{"compound": "Sr2CaIn2As4", "space_group": "C2/m", "method": "r2SCAN+SOC", "remark": "The undoped crystal's own electrons and holes change the coefficient by 10 μV/K or more up to 10¹⁸ per cm³ at 600 K and up to 10¹⁹ at 900 K, and the second set's often at heavier doping and lower temperature too. Those values, of which some even have their sign reversed, hang on the gap, and on giving electrons and holes the same relaxation time. r2SCAN usually makes a gap too narrow. HSE06 gives these bands a gap of 0.73 eV", "undoped conductivity over relaxation time (best conducting, 300 K) [×10¹⁸ per Ω m s]": 0.00044, "undoped conductivity over relaxation time (best conducting, 600 K) [×10¹⁸ per Ω m s]": 0.11, "undoped conductivity over relaxation time (best conducting, 900 K) [×10¹⁸ per Ω m s]": 0.91, "undoped conductivity over relaxation time (second, 300 K) [×10¹⁸ per Ω m s]": 0.00033, "undoped conductivity over relaxation time (second, 600 K) [×10¹⁸ per Ω m s]": 0.079, "undoped conductivity over relaxation time (second, 900 K) [×10¹⁸ per Ω m s]": 0.62}
{"compound": "Ga2Se2S", "space_group": "Cc", "system": "at T = 600 K", "method": "DFT-r2SCAN", "lattice thermal conductivity [W/(m K)]": 1.8, "isotopically pure lattice thermal conductivity [W/(m K)]": 1.8, "lattice thermal conductivity in 100 nm grains [W/(m K)]": 1.2, "lattice thermal diffusivity [mm²/s]": 1.1, "isochoric heat capacity [MJ/(m³ K)]": 1.67, "heat capacity weighted anharmonic linewidth percent of frequency": 3.2}
{"compound": "BaZn2(PO4)2", "space_group": "P21/c", "method": "DFT-HSE06", "electronic permittivity": 2.55, "refractive index": 1.60, "birefringence": 0.017, "reflectance below the gap": 0.053, "electronic polarisability [Å³ per formula unit]": 15.6}
{"compound": "CuMnIn2Te4", "space_group": "I-42m", "method": "r2SCAN+rVV10", "remark": "without LO-TO splitting", "top optical phonon [cm-1]": 191}